We ran r²SCAN on a Ga atom (bonded to 4 O; 3.49 Å from the defect) at an O vacancy (charge +2; the missing O was bonded to 3 In; nearest metals In at 2.2 Å, In at 2.3 Å, In at 2.4 Å, Zn at 2.8 Å and Ga at 3.4 Å) in a-InGaZnO4 obtained at a quenching rate of 3 K ps⁻¹ (remark: such values missed their lab check; a learned potential made the glass; includes a lasting rearrangement of the glass; the sign means little, as η is near 1) and found that its NQCC C_Q for Ga-71 is 10.9 MHz and its quadrupolar asymmetry is 0.97. We ran r²SCAN on a Ga atom (bonded to 4 O; to 5 O without the defect; 2.62 Å from the defect) at interstitial H (charge -1; as a hydroxyl; nearest metals Ga at 2.3 Å, Ga at 2.6 Å, Ga at 2.7 Å, In at 2.8 Å and Ga at 3.1 Å) in amorphous In-Ga-O with In:Ga = 1:2 (remark: such values missed their lab check; a learned potential made the glass; metals trap two of the electrons, and in HSE06 such forms are almost never as stable as charge +1; includes a lasting rearrangement of the glass) and found that its NQCC C_Q for Ga-71 is 33.7 MHz and its quadrupolar asymmetry is 0.20. We ran r²SCAN on a Ga atom (bonded to 5 O; 3.67 Å from the defect) at an O vacancy (charge 0; the missing O was bonded to 3 Ga; nearest metals Ga at 1.6 Å, Ga at 1.6 Å, Ga at 1.9 Å, Ga at 3.4 Å and Ga at 3.5 Å) in Ga2O3 (amorphous) (remark: such values missed their lab check; a learned potential made the glass) and found that its NQCC C_Q for Ga-71 is -15.1 MHz and its quadrupolar asymmetry is 0.77. We ran HSE06 on r2SCAN geometries on a Ga atom (bonded to 5 O; 3.03 Å from the defect) at interstitial H (charge +1; as a hydroxyl; nearest metals Ga at 2.5 Å, In at 2.7 Å, Zn at 2.7 Å, In at 2.9 Å and Ga at 2.9 Å) in amorphous In-Ga-Zn-O (In:Ga:Zn = 1:2:1) (remark: such values missed their lab check; a learned potential made the glass) and found that its NQCC C_Q for Ga-71 is 13.5 MHz.